Computed values

Calculations on Pd in place of one Co atom 2.1 Å below the Al/Co-terminated CoAl(110) surface with RPBE on rescaled rev-vdW-DF2 geometries (remark: the same calculation in rev-vdW-DF2 missed its lab check on pure metals) yield a substitution energy ΔE_sub (Pd source: solid Pd, Co sink: bulk ferromagnetic Co) of -0.43 eV and a segregation energy relative to the equivalent site 4.1 Å below the surface (negative if this site is favored) of -0.26 eV.
Calculations on Mg in place of one Si atom in the top plane of the Mo/Si-terminated tetragonal MoSi2(110) surface with BEEF-vdW on rescaled rev-vdW-DF2 geometries (remark: the same calculation in rev-vdW-DF2 missed its lab check on pure metals) yield an E_f(Mg_Si) with respect to solid Mg and Si of 0.16 eV and a segregation energy relative to the equivalent site 4.5 Å below the surface (negative if this site is favored) of -1.37 eV.
With BEEF-vdW on rescaled rev-vdW-DF2 geometries, we obtain for a single Rh_Si substitution 5.4 Å below the Si-terminated (021) surface of C49-TiSi2 (axes a < c < b) (remark: the same calculation in rev-vdW-DF2 missed its lab check on pure metals; the real surface would probably be partly covered by its own adatoms) an E_f(Rh_Si) with respect to solid Rh and Si of 0.65 eV.
Calculations on a single Rh-for-Ni substitution in the outermost atomic layer of the Ni-terminated (100) facet of δ-Ni2Si (indexed with b < a < c) with RPBE on rescaled rev-vdW-DF2 geometries (remark: the same calculation in rev-vdW-DF2 missed its lab check on pure metals; the clean slab may be magnetic; run without spin, though it may be magnetic) yield a substitution energy ΔE_sub (Rh source: solid Rh, Ni sink: bulk ferromagnetic Ni) of -0.25 eV.
With r2SCAN+rVV10 on rescaled rev-vdW-DF2 geometries, we obtain for H_Rh in the first atomic plane of stepped Rh(211) (H at the vacancy edge, cost of creating the vacancy included) (remark: the same calculation in rev-vdW-DF2 missed its lab check on pure metals; the slab may have a lower magnetic state) a substitution energy of H for Rh, H from gaseous ½ H2, Rh returned to solid Rh of -0.32 eV and a segregation energy relative to the equivalent site 4.5 Å below the surface (negative if this site is favored) of -2.10 eV.
Calculations on Zr in place of one Cu atom 3.6 Å below the Cu(100) surface with r2SCAN+rVV10 on rescaled rev-vdW-DF2 geometries (remark: the same calculation in rev-vdW-DF2 missed its lab check on pure metals) yield an E_f(Zr_Cu) with respect to solid Zr and Cu of 0.62 eV and a segregation energy relative to the equivalent site 5.4 Å below the surface (negative if this site is favored) of 0.11 eV.
With r2SCAN+rVV10 on rescaled rev-vdW-DF2 geometries, we obtain for a single Rh-for-Ni substitution 1.4 Å under the terminating Al plane of NiAl(100) (remark: the same calculation in rev-vdW-DF2 missed its lab check on pure metals; the clean slab may be magnetic) a substitution energy ΔE_sub (Rh source: solid Rh, Ni sink: bulk ferromagnetic Ni) of -0.81 eV.
With rev-vdW-DF2, we obtain for Ir in place of one Ru atom 4.6 Å below the Ru(10-10) surface (remark: this method missed its lab check on pure metals) an E_f(Ir_Ru) with respect to solid Ir and Ru of -0.24 eV.